{"compound": "Si4GeC3", "space_group": "P-43m", "method": "DFT (PBE)", "remark": "doubtful: it includes the strain energy of another functional's geometry", "energy of mixing from SiGe and SiC in the F-43m structure [meV/atom]": 405.9}
{"compound": "AgPS3", "space_group": "C2/m", "system": "(110) surface plane, 11.3 Å film", "method": "DFT (PBE)", "mean distance to the nearest neighbour [Å]": 2.142, "distance between the film's outermost nuclei [Å]": 9.390, "shortest distance between two atoms [Å]": 1.994}
{"compound": "LiFeP", "space_group": "P4/nmm", "system": "(100) surface plane, 5.5 Å film", "method": "DFT (PBEsol)", "remark": "doubtful", "work function [eV]": 4.35}
{"compound": "dhcp palladium", "system": "(10-10) surface plane, 7.1 Å film", "method": "DFT (PBE)", "density of states within about 0.2 eV of the Fermi level [states/eV per atom]": 2.305}
{"compound": "Pt2GeSi", "system": "(001)-oriented film, about 7 Å thick (on the ordered crystal's own axes)", "method": "r²SCAN+rVV10", "work function [eV]": 4.94}
{"compound": "InGaAlAs3", "space_group": "Pm", "system": "lead substitutional on aluminum (Pb_Al) (site 1 of 2), 1 in 4", "method": "AM05", "remark": "doubtful: it includes the strain energy of another functional's geometry", "substitution energy [eV]": 1.55}
{"compound": "ZrTiSi2", "space_group": "Pmc21", "system": "(010) surface, 10.4 Å film", "method": "DFT (PBE)", "surface energy [J/m2]": 2.27}
{"compound": "Ga2AlSb3", "space_group": "C222_1", "method": "DFT (PBEsol)", "formation energy [eV/atom]": -0.12}
{"compound": "cotunnite (lead chloride)", "space_group": "Pnma", "system": "(100) surface plane, 11.3 Å film", "method": "optB86b-vdW", "ionization energy [eV]": 5.92}
{"compound": "Ga5As4Sb", "space_group": "R3m", "system": "(11-20) surface, 8.1 Å film", "method": "r2SCAN meta-GGA", "ionization energy [eV]": 5.07}
{"compound": "Ta2NbN3", "space_group": "P-62m", "system": "(10-10) surface plane, 4.4 Å film", "method": "DFT (PBE)", "surface energy [J/m2]": 3.16}
{"compound": "NaBiS2 (sodium bismuth sulfide)", "space_group": "R-3m", "system": "(11-20) surface plane, 8.0 Å film", "method": "HSE06@PBE", "ionization energy [eV]": 5.21}
{"compound": "Cd2SeTe", "space_group": "P3m1", "method": "r2SCAN meta-GGA", "volume [Å³/atom]": 32.0}
{"compound": "CuPt-ordered Ga2AsSb", "space_group": "R3m", "system": "neutral interstitial lithium (Li_i), 52-atom cell", "method": "r2SCAN meta-GGA", "remark": "doubtful", "density of states within about 0.4 eV of the Fermi level [states/eV per atom]": 0.070}
{"compound": "Nb5CN4", "space_group": "I4/m", "system": "neutral vacancy on the niobium sublattice (V_Nb) (next to 1 C and 5 N), 30-atom cell, from the pure elements", "method": "r2SCAN meta-GGA", "remark": "doubtful: it includes the strain energy of another functional's geometry", "formation energy [eV]": 0.80}
{"compound": "HfZrN2", "space_group": "P-6m2", "system": "V substituting for Zr, 1 in 9", "method": "DFT-LDA", "density of states within about 0.4 eV of the Fermi level [states/eV per atom]": 0.293}
{"compound": "MnSi2 (manganese disilicide)", "space_group": "I4/mcm", "system": "(101) surface plane, 3.6 Å film", "method": "PW91", "remark": "doubtful", "work function [eV]": 4.70}
{"compound": "PtAgCu2", "space_group": "Pmm2", "system": "(110) surface, 8.8 Å film", "method": "DFT-LDA", "work function [eV]": 5.29}
{"compound": "K2ClBr", "space_group": "R-3m", "system": "(11-20) surface plane, 8.8 Å film", "method": "HSE06 hybrid DFT", "ionization energy [eV]": 6.54}
{"compound": "laitakarite (Bi4Se3)", "space_group": "R-3m", "system": "Pb substituting for Bi (next to 6 Se), 25% Pb", "method": "r2SCAN meta-GGA", "calculated widest gap near the Fermi level [eV]": 0.250, "calculated gap between filled and empty levels [eV]": 0.000}
{"compound": "Sn4S7Se", "space_group": "P1", "method": "r²SCAN+D3(BJ)", "lattice constant a [Å]": 3.682, "lattice constant b [Å]": 6.369, "lattice constant c [Å]": 12.54}
{"compound": "InGa2AlP4", "space_group": "Cm", "system": "(010) surface plane, 9.9 Å film", "method": "PBE+D3(BJ)", "electron affinity [eV]": 4.29}
{"compound": "BaSrTi2O6 (BST50)", "space_group": "Amm2", "system": "nitrogen substitutional on oxygen (N_O) (site 4 of 4), 16.7% N", "method": "r2SCAN meta-GGA", "net spin moment of the cell [μB]": 1, "largest spin moment on one atom [μB]": 0.634}
{"compound": "fluorite-type Al2Cu", "space_group": "Fm-3m", "system": "silver substitutional on copper (Ag_Cu), 1 in 8", "method": "MACE-MPA-0 (machine-learned potential)", "substitution energy [eV]": 0.61}